Simulation summary

Compound, Symmetry, Theory, ΔE relative to the Imm2 ordered structure (58% unlike pairs) [meV atom⁻¹]
monoclinic ordered Ta0.5Nb0.5N, No. 8, PET-OMat-S (machine-learned potential), 0.109